First-principles data

α-quartz silicon dioxide (0001), 7.3 Å film
functional: DFT-PBEsol
mean nearest-neighbour (NN) spacing: 1.588 Å
slab thickness d between the centres of the outermost atoms: 6.442 Å
separation of the closest pair of atoms: 1.524 Å

trigonal Nb2CN (11-20) in No. 156, 8.1 Å film
functional: DFT-PBEsol
γ_surf: 1.71 J m-2

monoclinic ordered GeSe0.5Te0.5 (010) in No. 8, 4.0 Å film
functional: DFT-r2SCAN
calculated energy band gap: 1.06 eV

In2Al3PAs4 in Imm2, (010) surface, 8.2 Å film
functional: DFT-PBE
calculated minimum vertical band gap: 1.499 eV

akimotoite (magnesium metasilicate), (0001) surface plane, 9.1 Å film
functional: HSE06@PBE
ionization potential (IP): 6.29 eV

RbKPtCl6 in F-43m
functional: SCAN
CBM effective mass: 0.68 mₑ

cubic Cu-Ag compound CuAg3 in No. 221
functional: PET-MAD-S 1.6 (machine-learned potential)
Hill shear modulus: 45.35 GPa
E_VRH: 117.6 GPa
ΔH_mix from the Fm-3m end members Ag and Cu: 88.07 meV per atom
VRH Poisson's ratio: 0.297
longitudinal sound velocity vl (polycrystalline): 3.948 km s⁻¹
vt (polycrystal): 2.123 km s⁻¹

trigonal ordered InP0.5As0.5 in No. 156, Ge_{In} defect (next to 3 As and 1 P), 1 in 18
functional: PET-MAD-S 1.6+D3(BJ) (machine-learned potential)
substitution energy: 0.69 eV

Sn3Te2Se4, sheet
functional: DFT-PBE
ionization potential (IP): 5.09 eV

TaMoS3Te in P3m1, neutral Ta interstitial, 24-atom cell
functional: optB88-vdW
remark: doubtful
density of states N(E) averaged over approximately EF ± 0.4 eV: 0.272 states/eV per atom

rhombohedral Na (sodium) in No. 166
functional: DFT-PBEsol
a: 5.900 Å
c: 3.608 Å
ρ: 1.053 g/cc
mean nearest-neighbour (NN) spacing: 3.608 Å
mean Na–neighbor distance (8 nearest neighbors): 3.611 Å
measured: Na (Im-3m): density = 971 kg/m³ (293 K)

rhombohedral ordered Ti0.5Zr0.5N in No. 166
functional: PW91
density of states N(E) averaged over approximately EF ± 0.4 eV: 0.409 states/eV per atom